{"formula": "Al2La as a non-crystalline solid", "case": "melt-quenched", "xc": "DFT (PBEsol)", "remark": "a learned potential made the glass", "minimum La–La interatomic distance [Å]": 2.96, "d_min(La–Al) [Å]": 2.94, "minimum Al–Al interatomic distance [Å]": 2.52}